cubic Y2O3 (space group Ia-3), Zr dopant on an Y site (ZrY), site 8a, first coordination shell 6 × O, average site–O distance 2.28 Å
functional: DFT-HSE06
remark: less sure for a partly filled d or f shell; a lower state may be missing; the host's gap may be too narrow; this method missed its lab check
E(+/0) - E_VBM: 5.05 eV
E_CBM - E(+/0): 0.61 eV

wurtzite InN (space group P63mc), As on In's site
functional: r²SCAN with HSE06 band edges
remark: a further charge may be stable; this method missed its lab check
highest stable defect charge state: 2 e
minimum stable charge q_min: 0.00 e

HfCl4 on AlN(0001) with the top Al atoms 75% OH- and 25% H2O-covered, coverage 1.00 per nm², reacted: split into HfCl3 (on O) and Cl (unbound), 1 Hf-Cl bond opened
functional: HSE06-D3//r²SCAN+rVV10
remark: not checked against measurements; the slab has an unscreened polarization field; the surface is metastable, as it has a lower form; other products may be lower
E_ads for reactive adsorption from the gas phase (negative if exothermic): -2.68 eV

adsorbed O2 on Ru(0001) with preadsorbed C2H5 at 5.9 per nm², cell cross-section 1.02 nm^2
functional: optB88-vdW//rev-vdW-DF2
remark: the same calculation in rev-vdW-DF2 missed its lab check on clean surfaces; an adsorbed state may be short-lived
adsorption energy E_ads (negative = bound): -2.01 eV